Calculated properties

C1 Ni2 Si1 Y2 (Immm, orthorhombic) was studied in r²SCAN, where its wavelength (dip in reflectance) equals 690 nm and its reflectance (dip in reflectance) equals 40 %.
Within r²SCAN, Sc4AuSbO (Cmcm) is found to have a wavelength (dip in reflectance) of 460 nm and a reflectance (dip in reflectance) of 33 %.
intermetallic V₅Mo₄Co (P4/mmm, tetragonal) was studied in r²SCAN, where its wavelength (dip in reflectance) equals 430 nm and its reflectance (dip in reflectance) equals 57 %.
ScHf3Ni2 (Pmc21) was studied in r²SCAN, where its wavelength (dip in reflectance) equals 440 nm and its reflectance (dip in reflectance) equals 44 %.
intermetallic YV₂Ru₂ (I4/mmm, tetragonal) was studied in r²SCAN, where its wavelength (dip in reflectance) equals 630 nm and its reflectance (dip in reflectance) equals 49 %.
Within r²SCAN, intermetallic Y₆Pd₁₃Ga₄ (Im3̄m, cubic) is found to have a wavelength (dip in reflectance) of 510 nm and a reflectance (dip in reflectance) of 42 %.
intermetallic YPd₆Al (P4/mmm, tetragonal) was studied in r²SCAN, where its wavelength (dip in reflectance) equals 740 nm and its reflectance (dip in reflectance) equals 53 %.
KCu6P2 (P4/mmm) was studied in r²SCAN, where its wavelength (dip in reflectance) equals 600 nm and its reflectance (dip in reflectance) equals 38 %.
Within r²SCAN, intermetallic Ag₄Zn₃Al (P4/mmm, tetragonal) is found to have a wavelength (dip in reflectance) of 480 nm and a reflectance (dip in reflectance) of 66 %.
intermetallic Sr₂RhCu (Amm2, orthorhombic) was studied in r²SCAN, where its wavelength (dip in reflectance) equals 440 nm and its reflectance (dip in reflectance) equals 44 %.
intermetallic La₂RhPd₃In₂ (P3m1, trigonal) was studied in r²SCAN, where its wavelength (dip in reflectance) equals 540 nm and its reflectance (dip in reflectance) equals 43 %.
intermetallic CoPtBe₂ (Fm3̄m, cubic) was studied in r²SCAN, where its wavelength (dip in reflectance) equals 440 nm and its reflectance (dip in reflectance) equals 49 %.
intermetallic Ca₄CuAg₃ (Pmm2, orthorhombic) was studied in r²SCAN, where its wavelength (dip in reflectance) equals 720 nm and its reflectance (dip in reflectance) equals 66 %.
intermetallic Cu₂NiAl (P4/mmm, tetragonal) was studied in r²SCAN, where its wavelength (dip in reflectance) equals 580 nm and its reflectance (dip in reflectance) equals 50 %.
Within r²SCAN, Ca1 Ge1 H1 Ni1 (P4/nmm, tetragonal) is found to have a wavelength (dip in reflectance) of 480 nm and a reflectance (dip in reflectance) of 31 %.
Within r²SCAN, holmium cobalt silicide (HoCo₂Si₂) (I4/mmm, tetragonal) is found to have a wavelength (dip in reflectance) of 480 nm and a reflectance (dip in reflectance) of 38 %.